compound; symmetry; system; functional; remark; result
SrLuAgTe3 (strontium lutetium silver telluride); Cmcm, No. 63; -; HSE06; -; computed VBM–CBM gap 1.50 eV
Co4F13 (cobalt fluoride); Immm, No. 71; -; r2SCAN+U; -; "volumetric mass density 3.92 g/cm^3; signed distance to the hull of all other phases (positive above) 80 meV atom⁻¹"
LaI2Br; P-1, No. 2; spin-unpolarized; r2SCAN+rVV10; -; V/N 36.8 Å³/atom
Na2HfSe3 (sodium hafnium selenide); C2/m, No. 12; -; r2SCAN+D3; -; computed VBM–CBM gap 1.94 eV
La2IrO6 (lanthanum iridium oxide); P2_1/c, No. 14; -; r2SCAN; -; V/N 14.7 Å³/atom
BaCrS2 (barium chromium sulfide); P4/nmm, No. 129; -; r2SCAN linear response, mean field; -; linear-response MFA antiferromagnetic transition temperature T_N 637 K
POCl2F; P2_1/c, No. 14; -; r2SCAN+D4; -; computed minimum direct energy gap 5.92 eV
SrIn2 intermetallic; P6_3/mmc, No. 194; -; r2SCAN; -; bulk modulus K 39 GPa
Sr2AuSi3; Fmmm; no spin; r2SCAN; -; V/N 23.6 Å³/atom
RbNdBeO3; P63/mmc; compare: mixture; PBEsol; 4f levels left out; "V_0 (PBEsol) 15.55 Å³/atom; formation energy calculated with the PBEsol functional -2.578 eV/atom"
Na23Tb3Mn10O36 (sodium terbium manganese oxide); C2, No. 5; -; r2SCAN+U; -; V/N 10.9 Å³/atom
K2Fe3O6; C2/m; -; r2SCAN+U; -; "largest atom-resolved magnetic moment 3.97 Bohr magnetons; μ_0M 0.00 T; magnetic energy difference ΔE = E_other − E_FM (lowest-energy other order) -16 meV per magnetic atom"
BaTl3InPo3; Fmm2, No. 42; -; HSE06; -; computed VBM–CBM gap 0.20 eV
CsReCl4 (cesium rhenium chloride); C2/c, No. 15; -; r2SCAN+rVV10; -; V/N 28.3 Å³/atom
Ba3Nb2Mo2O12 (barium niobium molybdenum oxide); P4/mmm, No. 123; -; r2SCAN; -; formation energy per atom -2.83 eV/atom
FeNbO4; C2/m; -; r2SCAN+U; -; bulk modulus K 177 GPa
Ti2CuAlB6 (titanium copper aluminum boride); Pmmm, No. 47; spin-unpolarized; r2SCAN; -; V/N 8.9 Å³/atom
HgIBr; Pmn21; -; r2SCAN+D4; -; magnetic moment 0.00 μB/atom
TbNiIn intermetallic; P-62m, No. 189; -; PBE; -; V/N 20.5 Å³/atom
MnF3; P6/m; -; r2SCAN+U; -; magnetic energy difference ΔE = E_other − E_FM (lowest-energy other order) 13 meV per magnetic atom
AgRhP2Se6; P-31c; start: r²SCAN; G0W0@r2SCAN; -; "lowest direct QP gap from one-shot GW starting from r2SCAN 1.43 eV; smallest vertical gap minus band gap by single-shot GW on r2SCAN orbitals 0.04 eV"
SrCaHf2O6 (strontium calcium hafnium oxide); Pmc2_1, No. 26; -; HSE06; -; computed minimum direct energy gap 6.01 eV
PuSc4 intermetallic; Amm2, No. 38; -; PBE; -; formation energy per atom 0.01 eV/atom
Sc2AlGe2 (scandium aluminum germanide); C2/m, No. 12; -; r2SCAN; -; magnetic moment 0.00 μB/atom